First-principles data

Cl(ads) on bare Pd(111), atomic adsorption, adsorbate surface density 0.95 × 10¹⁸ m⁻² by RPBE -> shortest bond from adsorbate Cl to surface Pd 2.48 Å